Calculated properties

When the (113) surface of BaCo5P3 in Cmcm is calculated with DFT (r2SCAN), the surface energy is 1.33 J/m2.
We ran r2SCAN+rVV10 on the (210) surface of CaAgSb in Pnma and found that its surface energy is 0.75 J/m2.
When the (100) surface plane of AlZn₇Ca₂ in P4̄m2, #115 is calculated with DFT (r2SCAN), the surface energy is 1.07 J/m2.
When the (331) surface of antifluorite K2O in Fm-3m is calculated with DFT (r2SCAN), the surface energy is 0.33 J/m2.
We ran DFT (r2SCAN) on the (110) surface plane of Ni₄Co₄Fe in I4/mmm, #139 and found that its surface energy is 2.47 J/m2.
When the (100) surface plane of Sc₂Se₃O₁₀ in P2₁/c, #14 is calculated with r2SCAN+rVV10, the surface energy is 0.48 J/m2.
We ran r2SCAN+rVV10 on the (110) surface plane of AgPS₃ in C2/m, #12 and found that its surface energy is 0.20 J/m2.
When the (101̄1) surface plane of Hf₃Pb₄TeO₁₃ in R3m, #160 is calculated with DFT (r2SCAN) (remark: may be polar), the surface energy is 1.02 J/m2.
When the (112) surface of Mn12Ge5 in I4/m is calculated with DFT (r2SCAN), the surface energy is 1.38 J/m2.
We ran DFT (r2SCAN) on the (213̄1) surface plane of IrY₃O₆ in R3̄, #148 (remark: may be polar) and found that its surface energy is 1.35 J/m2.
We ran DFT (r2SCAN) on the (110) surface plane of CrB-type NiB (no spin) and found that its surface energy is 2.05 J/m2.
We ran DFT (r2SCAN) on the (100) surface plane of TcP₃ in Pnma, #62 (remark: may be polar) and found that its surface energy is 1.55 J/m2.
When the (123̄2) surface plane of Co₃FeZr₂ in R3̄m, #166 is calculated with DFT (r2SCAN), the surface energy is 2.35 J/m2.
We ran DFT (r2SCAN) on the (331) surface plane of NiCo₇Si₁₆ in Fm3̄m, #225 (no spin) and found that its surface energy is 1.89 J/m2.
When the (010) surface plane of In₄CdSb₄S in Imm2, #44 is calculated with DFT (r2SCAN), the surface energy is 0.37 J/m2.
When the (110) surface plane of Sn₂Zn₂AsP₃ in C2, #5 is calculated with DFT (r2SCAN) (remark: may be polar), the surface energy is 0.89 J/m2.
When the (100) surface of Cr3Si in Pm-3n (no spin) is calculated with DFT-PBEsol, the surface energy is 3.21 J/m2.
When the (100) surface plane of CsN₂ in Immm, #71 is calculated with DFT (r2SCAN), the surface energy is 0.18 J/m2.
We ran DFT (r2SCAN) on the (21-30) surface of Li2Pd in P6/mmm and found that its surface energy is 0.79 J/m2.
When the (010) surface plane of Al₂InN₃ in Cmc2₁, #36 is calculated with DFT (r2SCAN), the surface energy is 1.92 J/m2.
We ran DFT (r2SCAN) on the (100) surface plane of Hf₇CeO₁₆ in P1, #1 and found that its surface energy is 1.32 J/m2.
When the (111) surface of Zr3SnO8 in P1 is calculated with DFT (r2SCAN), the surface energy is 1.39 J/m2.
When the (210) surface plane of C₆N₄ in P2₁/c, #14 is calculated with r2SCAN+D4, the surface energy is 0.16 J/m2.
We ran DFT (r2SCAN) on the (310) surface plane of Mo₂Nb₆Hf in C2/m, #12 and found that its surface energy is 2.31 J/m2.